Calculated properties

r2SCAN with half a core hole predicts that an O atom (of a hydroxyl; neighbours Ga at 1.92 Å (which has 5 O), Ga at 2.04 Å (5 O); H at 0.973 Å; 0.97 Å from the defect) at interstitial H (charge +1; as a hydroxyl; nearest metals Ga at 2.4 Å, Ga at 2.4 Å, Ga at 2.7 Å, Ga at 2.8 Å and Ga at 3.0 Å) in amorphous In-Ga oxide (In:Ga = 1:2) (1 eV broadening, energy scale calibrated to ZnO's measured peak) (remark: not checked against measurements; a learned potential made the glass; includes a lasting rearrangement of the glass) has an O K-edge XANES peak height (absolute cross section, peak 1 of 3) of 1.25 Mb, a maximum cross-section σ_max of O K-edge absorption peak 2 of 3 of 1.26 Mb and an O K-edge XAS peak height (absolute cross section, 3rd of 3 peaks) of 0.46 Mb.
r2SCAN+rVV10 on r2SCAN geometries predicts that one impact of a neutral 35 eV Ar atom on rearranged amorphous Si₃N₄ with F and NH (θ_i = 0°, b = 1.77 Å from H at +0.7 Å and 1.30 Å from N at 0 Å relative to the top, T_slab = 0 K, at max force on the projectile) (remark: not checked against measurements; one trajectory, not a mean; a learned potential made the glass) has a relative potential energy (reference: substrate at rest, projectile far from the surface) of 15.74 eV.
r2SCAN+rVV10 predicts that the band of the O-H stretch of hydrogen-bonded OH bonded to Ta (one mode per cell) at the reacting site after the step Ta-O-H* + HfCl4 → Ta-O-HfCl3* + HCl (earlier: TaCl5 binds at O-H and loses Cl as HCl, then H2O replaces the grafted group's Cl with OH, releasing HCl (four times)) on α-cristobalite SiO₂(101) with a single-silanol density of 4.9 nm⁻² (1.6 nm² supercell) (remark: such values missed their lab check in r2SCAN+rVV10; the product may have lower forms) has an ω_harm of 3438 cm^-1 and a harmonic band position after H → D exchange of 2510 cm^-1.
r2SCAN predicts that Ti-alloyed polar Pca2₁ ZrO₂ with Ti on 12.5% of cation sites ((001) film, 0% biaxial strain, Zr₂₈Ti₄O₆₄ SQS cell, homogeneous polarization switching with polar and spacer layers interchanged) (remark: the same calculation in r2SCAN+rVV10 missed its lab check; real films switch at far lower fields) has an E_c (intrinsic, max. path slope, forward) of 5.9 MV/cm and a theoretical intrinsic coercivity from the steepest slope of the polarization-reversal path, backward of 5.2 MV/cm.
optB88-vdW//rev-vdW-DF2 predicts that AlCl₃* → AlCl₂* + Cl*, Al/Sc-terminated Al₃Sc(111), 2.5 Me-amd nm⁻² precoverage (2.03 nm² cell, Me-amd: N,N'-dimethylacetamidinate) (remark: the same calculation in rev-vdW-DF2 missed its lab check on clean surfaces' barriers; the saddle has no imaginary mode on a rigid slab; the layer rearranges into a higher form than its reference, and a lower one may exist; the clean surface's cell may differ in width) has an E_TS(covered) − E_TS(clean), both relative to the gas phase of 0.25 eV.
r2SCAN gives O-vacancy defect near the interface of an amorphous ZrO₂ film on amorphous Al₂O₃ (0.6 Å into the amorphous ZrO2 from interface 1, total charge +2, reaction: H in the O vacancy + H on a nearby anion → the vacancy + H2) (remark: one path at one site in one model; the start is hardly a minimum; the reactants have a lower arrangement; the products have a lower arrangement; not checked against measurements) a reaction energy of -1.17 eV.
HSE06 gives a defect pair of a hafnium-on-yttrium substitution and hydrogen at an interstitial site in cubic yttrium sesquioxide (charge +1, spin 1/2, on the Y site with 6 O at a mean 2.28 Å, about C1 symmetry, nucleus: O with 4 Y at 2.26 to 2.33 Å and 1 H at 2.48 Å, 2.48 Å from the atom with the most spin) (remark: this charge is never the stable one) a smallest-magnitude principal value of the ¹⁷O hyperfine tensor of -4.48 MHz, an oxygen-17 hyperfine interaction tensor eigenvalue with the middle absolute value of -4.59 MHz, an oxygen-17 hyperfine interaction tensor eigenvalue farthest from zero of -32.9 MHz and a core-polarisation term of the isotropic ¹⁷O HFCC of 7.89 MHz.
DD-RSH-CAM gives an iron-on-indium substitution in InAl₃P₄ (P4̄3m, no. 215) (chemically ordered alloy) (remark: this method missed its lab check on levels) a photoluminescence linewidth at 300 K for recombination of a conduction-band electron with the defect in charge state 0 of 0.25 eV.
vdW-DF2 predicts that tert-butylacetylene dicobalt hexacarbonyl on bare Pd(111) (molecular adsorption, coverage 0.61 nm⁻²) (remark: the same calculation in r2SCAN+rVV10 missed its lab check; partly dissociated, with a bond stretched by over 18%) has an E_ad (negative values indicate attraction to the surface) of -2.21 eV.
r2SCAN ΔSCF on HSE06 geometries gives an As atom (bonded to 1 Al at 2.41 Å, 2 Ga at 2.51 to 2.52 Å and 1 As at 2.51 Å; 2.5 Å from the defect's centre; 1.1 Å into the GaAs from the interface) at an As dangling bond (backed by two Ga) (charge +1; 0.8 Å into the GaAs from the interface) in a stack of As-terminated GaAs(001)/Al₂O₃ heterostructure (remark: atoms' shifts narrowly missed their lab check; one small model of the interface) a shift in the arsenic 3d core-electron binding energy from its mean inside the pristine GaAs of 0.70 eV.
r2SCAN+rVV10 with PBEsol's Born charges and ε∞ predicts that rock-salt-structured MgO with 4 Sc-for-Mg substitutions and 2 Mg vacancies among 16 formula units (lowest-energy configuration located, stress-free, space-group symmetry C2/m, a_pc ≤ b_pc ≤ c_pc, clamped single domain at 0 K) (remark: this method missed its lab check; r2SCAN+rVV10 misses the rise in permittivity seen in real (Be,Mg)O films) has a smallest principal static dielectric constant ε_s,min of 11.7, an intermediate principal static relative permittivity of 12.3 and a static relative permittivity ε_r (maximum principal value) of 15.0.
LDA gives Mg-Hf co-doped h-BN-like GaN (16.7% Mg, 16.7% Hf of cation sites), constrained to be planar (wz (0001) in-plane lattice, ε_∥ = +2%, 1 SQS, Ga₃₂Mg₈Hf₈N₄₈) (remark: the same calculation in HSE06 missed its lab check) a calculated bandgap (counting any defect levels) of 1.55 eV.
B3LYP-D4/C-PCM gives aqueous Si(OH)3-OSi(OH)2F (before any attack on the bond shown by the dash) a length of the Si–O bond to the leaving group of 1.629 angstrom.
r2SCAN+rVV10 predicts that the removal of one surface atom as SiCl4(g) on adatom–rest-atom Si(111)(2×2) dosed from the pristine state to 7.8 adsorbed HCl per nm² (surface unit cell of 1.53 nm²) (remark: not checked against measurements; a rebuilt layer, which a real surface needn't reach; an upper bound) has a minimum removal energy over the sites sampled, any ligands coming from the surface of 1.40 eV.
G0W0@ωB97X-D3(BJ)//ωB97X-D3(BJ) predicts that gaseous SnCl(OEt) (name: chloro(ethoxo)tin) (remark: not checked against measurements) has a BE of occupied level 2 (levels counted from the highest, degeneracies grouped) of 10.4 eV, a BE of occupied level 3 (levels counted from the highest, degeneracies grouped) of 10.8 eV, a BE of occupied level 4 (levels counted from the highest, degeneracies grouped) of 11.5 eV, a BE of occupied level 5 (levels counted from the highest, degeneracies grouped) of 13.3 eV, a BE of occupied level 6 (levels counted from the highest, degeneracies grouped) of 13.9 eV and a BE of occupied level 7 (levels counted from the highest, degeneracies grouped) of 14.8 eV.
r2SCAN+rVV10//rev-vdW-DF2 predicts that the reaction Ni(PF3)4(g) + 1/2 [AlI3]2(g) + 3/2 H2(g) → NiAl(s) + 4 PF3(g) + 3 HI(g) (remark: this method missed its lab check, putting depositions too far uphill) has a thermodynamic driving force as ΔG of reaction at 300 °C, each gas at 1 bar of 0.70 eV and a thermodynamic driving force as ΔG of reaction at 400 °C, each gas at 1 bar of 0.08 eV.